Calculated properties

compound & symmetry & system & method & harmonic average of the effective mass of holes over crystal directions [m_e] \\
\hline
Ti$_{3}$N$_{2}$O$_{3}$ & Cmc2$_{1}$ & +0.8% biaxial strain in the (001) plane & SCAN & 1.682 \\